Compound	Case	Method	Remark	Result
O2 adsorbed on GaN(0001), F-terminated at θ = 3/4 with respect to top Ga	intact molecule, surface coverage 0.95 nm^-2	rev-vdW-DF2//r²SCAN+rVV10	not checked against measurements; the slab has an unscreened polarization field	adsorption energy (negative if bound) -0.09 eV
NO adsorbed on single-layer WSe2 without a substrate	intact molecule, surface coverage 0.66 nm^-2	r²SCAN+rVV10	not checked against measurements	adsorption energy (negative if bound) -0.14 eV
H2 on Co/Si-terminated CoSi(100) with 8.5 preadsorbed Cl atoms/nm²	periodic surface cell of 1.17 square nanometres	optB88-vdW//rev-vdW-DF2	the same calculation in rev-vdW-DF2 missed its lab check on clean surfaces; the surface itself rearranges	adsorption energy (negative if bound) -0.06 eV; change in adsorption energy from the clean surface (positive if weaker) 0.53 eV
CH3CH(CH3)OH adsorbed on O-precovered Mo(110) with 10.7 O atoms per nm²	periodic surface cell of 1.12 square nanometres	RPBE//rev-vdW-DF2	the same calculation in rev-vdW-DF2 missed its lab check on clean surfaces; the layer has a lower arrangement that the search missed	adsorption energy (negative if bound) -0.27 eV
RhF6 on CO/Rh(111) at a precoverage of 7.9 CO/nm²	periodic surface cell of 1.01 square nanometres	RPBE//rev-vdW-DF2	the same calculation in rev-vdW-DF2 missed its lab check on clean surfaces	adsorption energy (negative if bound) -1.48 eV; change in adsorption energy from the clean surface (positive if weaker) 1.58 eV
CH2CCH2 on the Hf/N-terminated (100) surface of HfN	-	rev-vdW-DF2	this method missed its lab check	adsorption energy (negative if bound) -1.99 eV; formation energy (against CH4(g) and H2(g)) 2.72 eV
W(NtBu)2(NMe2)2 adsorbed on bare rutile SnO2(110)	intact molecule, surface coverage 0.58 nm^-2	r²SCAN+rVV10	not checked against measurements; partly dissociated, with a bond stretched by over 18%; the gap nearly closes, so it's sensitive to the cell and method; depends on the slab's thickness	adsorption energy (negative if bound) -3.00 eV
iodine adatom on Si-terminated IrSi(011) (lattice axes b < a < c) bearing 19.1 preadsorbed Ir atoms per square nanometre	periodic surface cell of 1.57 square nanometres	r²SCAN+rVV10//rev-vdW-DF2	the same calculation in rev-vdW-DF2 missed its lab check on clean surfaces; the surface itself rearranges	adsorption energy (negative if bound) -3.24 eV; change in adsorption energy from the clean surface (positive if weaker) -0.57 eV